{"compound": "Dy2O3", "space_group": "Ia-3", "system": "Ru on Dy's site, on the 8a site with 6 O neighbours at a mean 2.28 Å", "method": "DD-RSH-CAM", "nearest-neighbour Ru–O distance, charge state -2 [Å]": 2.43, "Ru dopant offset from the lattice site at q = -2 [Å]": 0.13, "nearest-neighbour Ru–O distance, charge state -3 [Å]": 2.21, "Ru dopant offset from the lattice site at q = -3 [Å]": 0.99}
{"compound": "rhombohedral lead zirconium titanium oxide Pb2ZrTiO6", "space_group": "R3m", "system": "Ru_Zr center", "method": "DD-RSH-CAM", "nearest-neighbour Ru–O distance, charge state -4 [Å]": 2.12, "Ru dopant offset from the lattice site at q = -4 [Å]": 0.78}